Computed values

Task: estimate the DFT (LDA) result for tetragonal CuSrO2 (remark: doubtful).
Answer: average DOS within approximately ±0.2 eV of the Fermi level 0.174 states/eV per atom

Task: estimate the DFT-PBEsol result for InGaSe2 [P4/mmm] (+4.5% biaxial strain in the (001) plane).
Answer: average DOS within approximately ±0.2 eV of the Fermi level 0.396 states/eV per atom and mean in-plane stress (negative in compression) 3.777 GPa

Task: estimate the GFN1-xTB (tight binding) result for Sn2SiGe3 [P3m1, no. 156].
Answer: lowest zone-center optical phonon frequency (negative if imaginary) 20.19 1/cm

Task: estimate the DFT-PBEsol result for the cadmium zinc gallium oxide CdZn2Ga2O6 [R3m, no. 160].
Answer: density 6.135 g/cc, avg. NN distance r_NN 1.983 Å, unit-cell parameter a 3.233 Å, c-axis lattice parameter 42.92 Å and average distance from the Ga site to the atoms in its nearest-neighbour shell 2.011 Å

Task: estimate the DFT-r2SCAN result for the vanadium titanium niobium silicide VTi2NbSi8 [Amm2, no. 38] (on the lattice of HfTi2NbSi8).
Answer: average DOS within approximately ±0.4 eV of the Fermi level 0.416 states/eV per atom

Task: estimate the SevenNet-0 (machine-learned potential) result for the hafnium zirconium tin oxide HfZrSnO6 [P3m1, no. 156].
Answer: elastic stiffness c44 141.0 GPa, polycrystalline Poisson's ratio ν (Hill average) 0.321, polycrystalline longitudinal elastic wave velocity v_l 6.408 km/s, isotropic aggregate V_S 3.288 km/s and Debye temperature from elastic constants 488.4 K

Q: What does MS2 give for NbMo3S8 [Pmm2] (+3% shear strain between [100] and [001])?
A: The average DOS within approximately ±0.4 eV of the Fermi level is 0.227 states/eV per atom.

Q: What does SevenNet-0 (machine-learned potential) give for the barium strontium niobium oxide BaSr2Nb3O9 [P4/mmm, no. 123]?
A: The B_0 is 170 GPa.